First-principles data

r2SCAN+rVV10 predicts that a cluster of 6 W atoms on the bare MgO(100) surface (minimum-energy piled-up or vertical arrangement) has a minimum W-W interatomic distance in the cluster of 2.29 Å, a shortest bond length to surface O of 2.08 Å, a net Bader charge of the cluster of -0.15 e, a sum of the Hirshfeld spin moments of the cluster atoms of 0.0 μB and a cluster adhesion energy referenced to the unrelaxed gas-phase cluster in its supported shape (positive means bound) of 4.60 eV.
r2SCAN+rVV10 predicts that W4 cluster on Cu(111) (most stable flat-lying geometry) has a minimum W-W interatomic distance in the cluster of 2.37 Å, a shortest bond length to surface Cu of 2.54 Å, a net Bader charge of the cluster of 0.79 e, a sum of the Hirshfeld spin moments of the cluster atoms of 0.0 μB and a cluster adhesion energy referenced to the unrelaxed gas-phase cluster in its supported shape (positive means bound) of 9.44 eV.
r2SCAN+rVV10 predicts that a 2-atom W cluster on bare NiSi(010), in the setting Pnma, whose b is the shortest axis (minimum-energy geometry found, adsorbate–surface reaction allowed) (remark: may include a change of the surface itself; it reacts with the surface, and a lower structure may well be missing; the thin slab distorts; the surface is metastable, as it has a lower form) has a minimum W-W interatomic distance in the cluster of 2.86 Å, a shortest bond length to surface Si of 2.36 Å, a net Bader charge of the cluster of 0.41 e, a sum of the Hirshfeld spin moments of the cluster atoms of 0.0 μB and a cluster adhesion energy referenced to the unrelaxed gas-phase cluster in its supported shape (positive means bound) of 12.22 eV.
r2SCAN+rVV10 gives W3 cluster on H-terminated Si(111) (one H per top Si atom) (minimum-energy geometry found, adsorbate–surface reaction allowed) (remark: it reacts with the surface, and a lower structure may well be missing) a minimum W-W interatomic distance in the cluster of 2.42 Å, a shortest bond length to surface H of 1.72 Å, a net Bader charge of the cluster of 1.71 e, a sum of the Hirshfeld spin moments of the cluster atoms of 0.0 μB and a cluster adhesion energy referenced to the unrelaxed gas-phase cluster in its supported shape (positive means bound) of 8.96 eV.
r2SCAN+rVV10 predicts that the W_2 cluster on α-cristobalite SiO<sub>2</sub>(101) (4.9 NH<sub>2</sub>/nm²) (minimum-energy piled-up or vertical arrangement) (remark: the surface is metastable, as it has a lower form) has a minimum W-W interatomic distance in the cluster of 2.13 Å, a shortest bond length to surface N of 2.24 Å, a net Bader charge of the cluster of -0.03 e, a sum of the Hirshfeld spin moments of the cluster atoms of 0.2 μB and a cluster adhesion energy referenced to the unrelaxed gas-phase cluster in its supported shape (positive means bound) of 1.92 eV.
r2SCAN+rVV10 gives a cluster of 3 W atoms on a single layer of 1T-SnS<sub>2</sub> (minimum-energy geometry found, adsorbate–surface reaction allowed) (remark: it reacts with the surface, and a lower structure may well be missing) a minimum W-W interatomic distance in the cluster of 2.64 Å, a shortest bond length to surface S of 2.25 Å, a net Bader charge of the cluster of 3.84 e, a sum of the Hirshfeld spin moments of the cluster atoms of 0.0 μB and a cluster adhesion energy referenced to the unrelaxed gas-phase cluster in its supported shape (positive means bound) of 15.83 eV.
DFT-PBEsol predicts that W5 cluster on Rh(111) (most stable flat-lying geometry) has a minimum W-W interatomic distance in the cluster of 2.50 Å, a shortest bond length to surface Rh of 2.46 Å, a net Bader charge of the cluster of 1.97 e, a sum of the Hirshfeld spin moments of the cluster atoms of 0.0 μB and a cluster adhesion energy referenced to the unrelaxed gas-phase cluster in its supported shape (positive means bound) of 19.83 eV.
r2SCAN+rVV10 predicts that a cluster of 6 W atoms on the bare TiC(100) surface (most stable flat-lying geometry) has a minimum W-W interatomic distance in the cluster of 2.37 Å, a shortest bond length to surface C of 1.97 Å, a net Bader charge of the cluster of 1.25 e, a sum of the Hirshfeld spin moments of the cluster atoms of 3.4 μB and a cluster adhesion energy referenced to the unrelaxed gas-phase cluster in its supported shape (positive means bound) of 18.65 eV.
r2SCAN+rVV10 gives a cluster of 5 W atoms on the bare TaC(100) surface (most stable flat-lying geometry) a minimum W-W interatomic distance in the cluster of 2.45 Å, a shortest bond length to surface C of 1.97 Å, a net Bader charge of the cluster of 0.61 e, a sum of the Hirshfeld spin moments of the cluster atoms of 1.6 μB and a cluster adhesion energy referenced to the unrelaxed gas-phase cluster in its supported shape (positive means bound) of 17.88 eV.
r2SCAN+rVV10 predicts that a 4-atom W cluster on bare α-MoO3(010) (lowest heaped or upright form) (remark: an atom lies within the surface) has a minimum W-W interatomic distance in the cluster of 2.51 Å, a shortest bond length to surface O of 1.83 Å, a net Bader charge of the cluster of 5.73 e, a sum of the Hirshfeld spin moments of the cluster atoms of 0.2 μB and a cluster adhesion energy referenced to the unrelaxed gas-phase cluster in its supported shape (positive means bound) of 17.14 eV.
r2SCAN+rVV10 predicts that W5 cluster on Ta(110) (minimum-energy piled-up or vertical arrangement) has a minimum W-W interatomic distance in the cluster of 2.41 Å, a shortest bond length to surface Ta of 2.51 Å, a net Bader charge of the cluster of -1.67 e, a sum of the Hirshfeld spin moments of the cluster atoms of 0.0 μB and a cluster adhesion energy referenced to the unrelaxed gas-phase cluster in its supported shape (positive means bound) of 19.80 eV.
r2SCAN+rVV10 predicts that W4 cluster on Mo(110) (minimum-energy piled-up or vertical arrangement) has a minimum W-W interatomic distance in the cluster of 2.39 Å, a shortest bond length to surface Mo of 2.50 Å, a net Bader charge of the cluster of -0.04 e, a sum of the Hirshfeld spin moments of the cluster atoms of 0.0 μB and a cluster adhesion energy referenced to the unrelaxed gas-phase cluster in its supported shape (positive means bound) of 14.86 eV.